Calculated properties

- wurtzite GaN (space group P63mc), In on Ga's site next to Mg on Ga's site, charge 0, spin 1/2, about C1 symmetry, nucleus: Ga with 4 N at 1.91 to 1.96 Å, 1.91 Å from the atom with the most spin, the highest in isotropic coupling's size of 3 such: r²SCAN on HSE06 geometries (remark: may not be the lowest state of this charge; the cell is far too small for this state; sensitive to the k-mesh; the isotropic part lacks core polarization; in a test radical the isotropic part was over 25% off the all-electron value) ⁶⁹Ga isotropic hyperfine coupling -32.1 MHz, axial hyperfine coupling constant b of ⁶⁹Ga (with A∥ = a + 2b) 1.09 MHz
- β-gallium oxide (space group C2/m), magnesium-sulfur pair (Mg<sub>Ga</sub>–S<sub>O</sub>), charge 0, spin 1/2, on the O site with 3 Ga at a mean 1.91 Å and the Ga site with 6 O at a mean 2.00 Å, about C1 symmetry, nucleus: Ga with 6 O at 1.92 to 2.07 Å, 3.19 Å from the atom with the most spin: hybrid DFT (HSE06) (remark: this charge is never the stable one; the isotropic part lacks core polarization) ⁶⁹Ga isotropic hyperfine coupling -22.1 MHz, axial hyperfine coupling constant b of ⁶⁹Ga (with A∥ = a + 2b) -0.40 MHz
- zinc-blende gallium arsenide, magnesium-hydrogen pair (Mg<sub>Ga</sub>–H<sub>i</sub>), charge -1, spin 1/2, about Cs symmetry, nucleus: Ga with 4 As at 2.46 to 2.57 Å, 4.21 Å from the atom with the most spin: r²SCAN on HSE06 geometries (remark: this charge is never the stable one; not fully relaxed; the isotropic part lacks core polarization; in a test radical the isotropic part was over 25% off the all-electron value) ⁶⁹Ga isotropic hyperfine coupling 1325 MHz, axial hyperfine coupling constant b of ⁶⁹Ga (with A∥ = a + 2b) 42.3 MHz
- MgO (space group Fm-3m), Ga on Mg's site next to Li on Mg's site, charge -1, spin 1/2, about C2v symmetry, nucleus: Ga with 4 O at 2.03 to 2.19 Å, part of the defect and with the most spin: r²SCAN on HSE06 geometries (remark: this charge is never the stable one; the isotropic part lacks core polarization; in a test radical the isotropic part was over 25% off the all-electron value) ⁶⁹Ga isotropic hyperfine coupling 7632 MHz, axial hyperfine coupling constant b of ⁶⁹Ga (with A∥ = a + 2b) 13.9 MHz
- 4H-silicon carbide (space group P6<sub>3</sub>mc), boron-gallium pair (B<sub>C</sub>–Ga<sub>Si</sub>), 4H polytype, charge -1, spin 1/2, on the hexagonal site of Si and the quasi-cubic site of C, about Cs symmetry, nucleus: Ga with 3 C at 1.98 Å and 1 B at 2.12 Å, part of the defect, 2.12 Å from the atom with the most spin: r²SCAN on HSE06 geometries (remark: the isotropic part lacks core polarization; in a test radical the isotropic part was over 25% off the all-electron value) ⁶⁹Ga isotropic hyperfine coupling 49.0 MHz, axial hyperfine coupling constant b of ⁶⁹Ga (with A∥ = a + 2b) 76.9 MHz
- zinc-blende gallium phosphide (space group F-43m), tellurium-hydrogen pair (Te<sub>P</sub>–H<sub>i</sub>), charge +1, spin 1/2, about Cs symmetry, nucleus: Ga with 4 P at 2.34 to 2.38 Å and 1 H at 2.56 Å, 3.92 Å from the atom with the most spin, mean of 2 alike: hybrid DFT (HSE06) (remark: this charge is never the stable one; the isotropic part lacks core polarization) ⁶⁹Ga isotropic hyperfine coupling 237 MHz, axial hyperfine coupling constant b of ⁶⁹Ga (with A∥ = a + 2b) 9.04 MHz